Simulation summary

We ran HSE06 hybrid DFT on Ga5N2P2As (Imm2) and found that its ΔEf is -0.29 eV/atom.

We ran optB88-vdW on Zn2Cd3Se2Te3 (Imm2) (remark: doubtful: it includes the strain energy of another functional's geometry) and found that its ΔEf is -0.50 eV/atom.

We ran r2SCAN meta-GGA on Ir2AlGaO8 (Imm2) and found that its ΔEf is -1.61 eV/atom.

When CsRb3Se12 (P1) is calculated with PET-OMat-S (machine-learned potential), the ΔEf is -0.53 eV/atom.

We ran RPA@r²SCAN on BaSbAsP (C2) and found that its ΔEf is -0.71 eV/atom.

When Ca5SrO6 (C2/m) is calculated with r²SCAN+D3(BJ)-ATM (remark: doubtful: it includes the strain energy of another functional's geometry), the ΔEf is -3.22 eV/atom.

We ran r2SCAN meta-GGA on VNb2Ta3C6 (C2/m) and found that its ΔEf is -0.68 eV/atom.

When KNaPtAs2 (Cmcm) is calculated with rev-vdW-DF2 (remark: doubtful: it includes the strain energy of another functional's geometry), the ΔEf is -0.46 eV/atom.

We ran MACE-MPA-0 (machine-learned potential) on Cd3ZnTe4 (P-43m) and found that its ΔEf is -0.49 eV/atom.

When La8As3PSe4 (C2) is calculated with optPBE-vdW (remark: doubtful: it includes the strain energy of another functional's geometry), the ΔEf is -1.89 eV/atom.

We ran PET-MAD-S 1.6 (machine-learned potential) on InGa4NAs4 (R3m) and found that its ΔEf is -0.34 eV/atom.

When Co2Zr3Ge4 (C2/m) is calculated with mBEEF (remark: doubtful: it includes the strain energy of another functional's geometry), the ΔEf is -0.68 eV/atom.

When GaAl3As3Sb (Amm2) is calculated with MACE-MPA-0 (machine-learned potential), the ΔEf is -0.35 eV/atom.

When Cu5Pt2Ge (Pbam) is calculated with r²SCAN+rVV10+SOC (remark: doubtful: it includes the strain energy of another functional's geometry), the ΔEf is -0.17 eV/atom.

We ran HSE06 hybrid DFT on Zn2CuTa (P4mm) (remark: doubtful: it includes the strain energy of another functional's geometry) and found that its ΔEf is -0.02 eV/atom.

When ScNa2SbSeS3 (Pm) is calculated with PET-OMat-S+D3(BJ) (machine-learned potential), the ΔEf is -1.29 eV/atom.

When Nb2HfP (Cmcm) is calculated with DFT (PBEsol), the ΔEf is -0.83 eV/atom.

When CdZn4Sc6Si (Cmmm) is calculated with DFT (PBEsol), the ΔEf is -0.43 eV/atom.

When Pt4La2Mg3Ca (C222) is calculated with HSE06 hybrid DFT (remark: doubtful: it includes the strain energy of another functional's geometry), the ΔEf is -0.93 eV/atom.

We ran DFT (PBEsol) on Nb2Ti2PbBa3O12 (I4mm) and found that its ΔEf is -2.94 eV/atom.

When AlPd7Ge2 (I4/mmm) is calculated with DFT (PBEsol), the ΔEf is -0.57 eV/atom.

When Sn2Pd4YMg (R-3m) is calculated with r²SCAN+SOC (remark: doubtful: it includes the strain energy of another functional's geometry), the ΔEf is -0.76 eV/atom.

When Ga2Y2I5Cl3 (P1) is calculated with optB86b-vdW (remark: doubtful: it includes the strain energy of another functional's geometry), the ΔEf is -1.58 eV/atom.

We ran r²SCAN+rVV10 on NiPtSb4 (P2/m) and found that its ΔEf is -0.35 eV/atom.